Calculated properties

crystal, space group, method, result
C13H13NO2S, P21, r2SCAN+rVV10 shifted to the HSE06 gap, long-wavelength index of refraction 1.83; optical permittivity ε_opt 3.35; RI at 589 nm 1.90; long-wavelength Δn 0.355; Δn at 589 nm 0.413; Abbe number V_d 14
Cd2CaSb2, P-3m1, r2SCAN+rVV10 shifted to the HSE06 gap, long-wavelength index of refraction 3.59; optical permittivity ε_opt 12.9; RI at 589 nm 4.47; long-wavelength Δn 0.055; Δn at 589 nm 0.105; energy at which direct absorption first reaches 1 per micrometre 1.05 eV
Sr2GeSe2S2, Ama2, r2SCAN+rVV10 shifted to the HSE06 gap, long-wavelength index of refraction 2.29; optical permittivity ε_opt 5.25; RI at 589 nm 2.40; long-wavelength Δn 0.094; Δn at 589 nm 0.115; Abbe number V_d 15
double perovskite MgLaNaTeO6, -, r2SCAN shifted to the HSE06 gap, long-wavelength index of refraction 1.87; optical permittivity ε_opt 3.50; RI at 589 nm 1.90; long-wavelength Δn 0.021; Δn at 589 nm 0.023; Abbe number V_d 45
PtCs2O2, I4/mmm, r2SCAN+rVV10 shifted to the HSE06 gap, long-wavelength index of refraction 1.94; optical permittivity ε_opt 3.75; RI at 589 nm 2.01; long-wavelength Δn 0.354; Δn at 589 nm 0.429; Abbe number V_d 15
RbK3H4, Pm-3m, r2SCAN shifted to the HSE06 gap, long-wavelength index of refraction 1.59; optical permittivity ε_opt 2.52; RI at 589 nm 1.63; Abbe number V_d 18; energy at which direct absorption first reaches 1 per micrometre 4.15 eV; computed absorption threshold measured from the band-gap energy 0.00 eV
Th2BeSrN4, Cmcm, r2SCAN shifted to the HSE06 gap+SOC, long-wavelength index of refraction 2.49; optical permittivity ε_opt 6.20; RI at 589 nm 2.66; long-wavelength Δn 0.074; Δn at 589 nm 0.144; energy at which direct absorption first reaches 1 per micrometre 2.57 eV
HgCuAgSiSe4, I-4, r2SCAN shifted to the HSE06 gap, long-wavelength index of refraction 3.03; optical permittivity ε_opt 9.20; RI at 589 nm 3.21; long-wavelength Δn 0.111; Δn at 589 nm 0.088; energy at which direct absorption first reaches 1 per micrometre 0.87 eV
C12H24CaCl2N6O7, C2, r2SCAN+rVV10 shifted to the HSE06 gap, long-wavelength index of refraction 1.64; optical permittivity ε_opt 2.68; RI at 589 nm 1.66; long-wavelength Δn 0.126; Δn at 589 nm 0.135; Abbe number V_d 44
C9H10N2O4S, P21, r2SCAN+rVV10 shifted to the HSE06 gap, long-wavelength index of refraction 1.74; optical permittivity ε_opt 3.01; RI at 589 nm 1.77; long-wavelength Δn 0.104; Δn at 589 nm 0.113; Abbe number V_d 31
C6H6CuN2O4, C2/c, r2SCAN+rVV10 shifted to the HSE06 gap, long-wavelength index of refraction 1.69; optical permittivity ε_opt 2.86; RI at 589 nm 1.72; long-wavelength Δn 0.139; Δn at 589 nm 0.148; Abbe number V_d 33
ScTb2K3S6, C2/m, r2SCAN+rVV10 shifted to the HSE06 gap, long-wavelength index of refraction 2.20; optical permittivity ε_opt 4.82; RI at 589 nm 2.31; long-wavelength Δn 0.118; Δn at 589 nm 0.152; Abbe number V_d 14